Calculated properties

According to PBE, a neutral oxygen vacancy (next to 2 Zr) in hafnium zirconate [P-4m2] (24-atom simulation cell, with respect to the elemental phases) (remark: doubtful: it includes the strain energy of another functional's geometry) has a formation enthalpy of 5.84 eV.

According to r2SCAN, a neutral silicon antisite on the germanium site (site 2 of 2) in SnGeSiN₄ [Pm] (28-atom simulation cell, with respect to the elemental phases) has a formation enthalpy of -2.50 eV.

According to PBEsol, a neutral carbon vacancy (next to 3 Nb and 3 Zr) in ZrNb₃C₂N₂ [P3m1] (32-atom simulation cell, with respect to the elemental phases) has a formation enthalpy of 1.46 eV.

According to LDA, a neutral molybdenum vacancy (next to 1 Ge and 9 Si) in Mo₃GeSi₅ [Fmm2] (27-atom simulation cell, with respect to the elemental phases) (remark: doubtful: it includes the strain energy of another functional's geometry) has a formation enthalpy of 3.93 eV.

At the PBE level, a neutral hydrogen interstitial defect in BaAgBi [P6₃/mmc] (24-atom simulation cell, with respect to the elemental phases) (remark: doubtful: it includes the strain energy of another functional's geometry) shows a formation enthalpy of 0.53 eV.

At the r2SCAN level, a neutral P vacancy (site 5 of 6) in InGa3B2P6 [P3m1] (36-atom cell, from the pure elements) (remark: doubtful: it includes the strain energy of another functional's geometry) shows a formation enthalpy of 2.86 eV.

At the r2SCAN level, a neutral nitrogen self-interstitial in SD-Li₂PNO₂ (48-atom simulation cell, with respect to the elemental phases) shows a formation enthalpy of 4.41 eV.

At the LDA level, a neutral phosphorus vacancy (site 3 of 3) in GaAl₃P₃As [Pmm2] (32-atom simulation cell, with respect to the elemental phases) (remark: doubtful: it includes the strain energy of another functional's geometry) shows a formation enthalpy of 4.20 eV.